Calculated properties

At the HSE06+D3(BJ)//r2SCAN+rVV10 level, a single W adatom on H-terminated Si(110) (one H per surface Si atom) (including reactions with the surface) (remark: the same calculation in r2SCAN+rVV10 missed its lab check; it reacts with the surface, and a lower structure may well be missing) shows a binding energy relative to the free atom (positive = bound) of 4.77 eV.